First-principles data

At the r2SCAN+SOC level, Al$_{2}$TlIn$_{2}$Sb$_{5}$ [No. 44] shows an average volume per atom of 33.0 Å^3/atom.
According to rVV10, Po$_{3}$Se$_{4}$S$_{2}$ [No. 1] has an average volume per atom of 28.9 Å^3/atom.
At the hybrid DFT (HSE06) level, TiZrClF$_{5}$ [No. 107] (remark: not the ground state) shows a maximum local spin moment of 1.488 μ_B.
At the DFT (r2SCAN) level, PdNb$_{3}$ [No. 223] shows an average volume per atom of 17.3 Å^3/atom.
According to rev-vdW-DF2, Sb$_{4}$Se$_{3}$ [No. 166] (uniaxially strained by -1% along [1$\bar{1}$00]) has a lowest Γ-point phonon frequency excluding acoustic modes (imaginary reported as negative) of 31.72 cm⁻¹.
At the r2SCAN+D3(BJ) level, SnCa$_{6}$O$_{8}$ [No. 225] (3 GPa) shows an average volume per atom of 13.9 Å^3/atom.
According to DFT (PBEsol), Nb$_{4}$C$_{2}$SnS [No. 187] has an E$_{form}$ of -0.75 eV atom⁻¹.
At the DFT (r2SCAN) level, Sr2SSe [P4/mmm] (remark: without LO-TO splitting) shows an ω$_{max}$(Γ) of 184 cm⁻¹.
According to MACE-MPA-0 (machine-learned potential), Bi$_{2}$MgSrRb$_{2}$ [No. 115] has a Voigt–Reuss–Hill shear modulus of 8.88 GPa, a modulus of elasticity (Hill average) of 22.58 GPa, a c$_{11}$ of 30.30 GPa, a c$_{12}$ of 8.74 GPa, a c$_{13}$ of 10.86 GPa and a c$_{33}$ of 26.51 GPa.
At the rigid-ion Morse (force field) level, Mg6GeO8 [Fm-3m] (-1.5% biaxial strain in the (001) plane) shows an average volume per atom of 10.0 Å^3/atom.
At the DFT (PBEsol) level, ZrPd2O6 [P-31m] (-1% uniaxial strain along [1-100]) shows a calculated minimum direct band gap of 1.209 eV.
According to DD-r2SCANH+SOC, Sn$_{2}$PbSrO$_{6}$ [No. 146] has a calculated minimum direct band gap of 4.563 eV.